Calculations on Cd<sub>2</sub>Sn<sub>2</sub>BiAs<sub>3</sub> (C2) with r2SCAN yield a formation energy of -0.12 eV per atom.
With LDA, we obtain for Ca<sub>4</sub>AsSeSCl (I-4m2) a formation energy of -2.04 eV per atom.
With RPA@r²SCAN, we obtain for K<sub>2</sub>CdSiTe<sub>4</sub> (I-42m) a formation energy of -0.75 eV per atom.
With PBEsol, we obtain for ScHfIrRh (F-43m) a formation energy of -0.96 eV per atom.
With PET-OMAD-S (machine-learned potential), we obtain for In<sub>2</sub>Ga<sub>2</sub>NP<sub>2</sub>As (Pmm2) a formation energy of -0.15 eV per atom.
Calculations on KTlS<sub>3</sub> (Cmc2<sub>1</sub>) with r2SCAN yield a formation energy of -0.64 eV per atom.
Calculations on Cs6Au4BrCl (I4/mmm) with PBEsol yield a formation energy of -0.76 eV per atom.
With LAK, we obtain for In<sub>4</sub>Ni<sub>4</sub>Bi<sub>3</sub>Sb (P-43m) (remark: doubtful: it includes the strain energy of another functional's geometry) a formation energy of 0.06 eV per atom.
Calculations on LaZnGa<sub>3</sub> (I4mm) with PET-OMAD-S (machine-learned potential) yield a formation energy of -0.48 eV per atom.
Calculations on ordered MgAs<sub>0.5</sub>P<sub>3.5</sub> (P1) with HSE06 yield a formation energy of -0.36 eV per atom.
With r2SCAN, we obtain for strontium hexafluorosilicate (SrSiF<sub>6</sub>) (Fm-3m) a formation energy of -3.77 eV per atom.
Calculations on NaLi<sub>2</sub>LaP<sub>2</sub> (P-3m1) with RPA@r²SCAN yield a formation energy of -1.05 eV per atom.
With PBEsol, we obtain for YAu2Sn (I4/mmm) a formation energy of -0.72 eV per atom.
Calculations on CaTiN<sub>2</sub> (Pmmn) with PBEsol+SOC (remark: doubtful: it includes the strain energy of another functional's geometry) yield a formation energy of -1.55 eV per atom.
Calculations on NbTaC (P21/m) with HSE06 yield a formation energy of -0.73 eV per atom.
Calculations on AgAlSnSe<sub>4</sub> (I-4) with BEEF-vdW yield a formation energy of -0.51 eV per atom.